ZrSiO4 in I41/amd, N on O's site next to N on O's site, charge +1, spin 1/2, about C1 symmetry, nucleus: Zr with 6 O at 2.06 to 2.42 Å and 2 N at 2.16 to 2.25 Å, 2.16 Å from the atom with the most spin by r2SCAN on HSE06 geometries (remark: a lower, rearranged state exists; the isotropic part is numerically unsure by about 3 MHz; the isotropic part lacks core polarization; in a test radical the isotropic part was over 25% off the all-electron value) => ⁹¹Zr isotropic hyperfine coupling constant 7.98 MHz
monoclinic ZrO₂ in P2₁/c, Ta–La complex (Ta(Zr)–La(Zr)), charge +1, spin 1/2, about C1 symmetry, nucleus: Zr with 7 O at 2.03 to 2.27 Å, 2.27 Å from the atom with the most spin by PBEsol on HSE06 geometries (remark: hardly checked against measurements for such a metal; a lower, rearranged state exists; the isotropic part is numerically unsure by about 3 MHz; the isotropic part lacks core polarization) => ⁹¹Zr isotropic hyperfine coupling constant 4.54 MHz
HfZrO4 in Pc, W on Hf's site next to a vacancy of Hf, polar orthorhombic phase, Hf and Zr in alternate (001) planes, charge -3, spin 1/2, about C1 symmetry, nucleus: Zr with 7 O at 1.94 to 2.46 Å, 3.87 Å from the atom with the most spin by r2SCAN on HSE06 geometries (remark: hardly checked against measurements for such a metal; the isotropic part is numerically unsure by about 3 MHz; the isotropic part lacks core polarization; in a test radical the isotropic part was over 25% off the all-electron value) => ⁹¹Zr isotropic hyperfine coupling constant -5.35 MHz